Calculated properties

## the gas-phase dissociation GaCl3(SMe2)⁻ (in loosely held pieces) → GaCl2(SMe2) + Cl⁻
ωB97M-V//ωB97X-D3(BJ) results
remark: not checked against measurements
0 K dissociation energy: 1.92 eV

## gas-phase release of a singly charged bromine cation from SiHClBr2⁺ to form SiHClBr
ωB97M-V//ωB97X-D3(BJ) results
remark: not checked against measurements
0 K dissociation energy: 5.24 eV

## gas-phase release of a singly charged chlorine cation from MoF2Cl⁺ to form MoF2
ωB97M-V//ωB97X-D3(BJ) results
remark: not checked against measurements
0 K dissociation energy: 7.87 eV

## gas-phase dissociation TaCl3(OMe)⁻ → TaCl2(OMe) + Cl⁻
ωB97M-V//ωB97X-D3(BJ) results
remark: not checked against measurements; spin-contaminated
0 K dissociation energy: 2.27 eV

## the gas-phase dissociation BMeEt⁺ → BEt⁺ (rearranged) + CH3
ωB97M-V//ωB97X-D3(BJ) results
remark: not checked against measurements
0 K dissociation energy: 5.89 eV

## gas-phase dissociation CF3CH2OH⁻ (in loosely held pieces) → CF3 + CH2OH⁻, parent molecule: 2,2,2-trifluoroethanol
ωB97M-V//ωB97X-D3(BJ) results
remark: not checked against measurements; the ion is at best metastable
0 K dissociation energy: 4.02 eV

## gas-phase dissociation SnMe3(acac)⁺ → SnMe2(acac)⁺ + CH3, acac: acetylacetonato
ωB97M-V//ωB97X-D3(BJ) results
remark: not checked against measurements
0 K dissociation energy: 0.27 eV

## gas-phase release of a singly charged hydrogen cation from RhH(OAc)2⁺ to form Rh(OAc)2
ωB97M-V//ωB97X-D3(BJ) results
remark: not checked against measurements
0 K dissociation energy: 6.97 eV

## dissociation of gas-phase SiCl2(PH3)⁺ into SiCl(PH3)⁺ and Cl
ωB97M-V//ωB97X-D3(BJ) results
remark: not checked against measurements
0 K dissociation energy: 2.77 eV

## gas-phase dissociation Co(EtCp)⁺ → Co + EtCp⁺
ωB97M-V//ωB97X-D3(BJ) results
remark: not checked against measurements; unsure, as CCSD(T) disagrees; a ground state's spin is unsure
0 K dissociation energy: 4.37 eV

## gas-phase dissociation InMe3(NHMe2)⁻ (in loosely held pieces) → InMe3⁻ + HNMe2
ωB97M-V//ωB97X-D3(BJ) results
remark: not checked against measurements; the ion is at best metastable; a dipole-bound anion wouldn't show in this basis
0 K dissociation energy: 0.25 eV

## gas-phase dissociation AsMe2Ph⁺ → AsMePh + CH3⁺
ωB97M-V//ωB97X-D3(BJ) results
remark: not checked against measurements
0 K dissociation energy: 4.69 eV

## dissociation of gas-phase MoO2Cl⁺ into MoO2⁺ and Cl
ωB97M-V//ωB97X-D3(BJ) results
remark: not checked against measurements
0 K dissociation energy: 3.73 eV

## gas-phase dissociation NbO(OMe)3⁺ → Nb(OMe)3 + O⁺
ωB97M-V//ωB97X-D3(BJ) results
remark: not checked against measurements
0 K dissociation energy: 11.79 eV

## gas-phase dissociation AlCl2(NHMe)⁻ → AlCl(NHMe)⁻ + Cl
ωB97M-V//ωB97X-D3(BJ) results
remark: not checked against measurements
0 K dissociation energy: 3.90 eV

## dissociation of gas-phase GeH2I⁺ into GeHI⁺ and H
ωB97M-V//ωB97X-D3(BJ) results
remark: not checked against measurements
0 K dissociation energy: 3.14 eV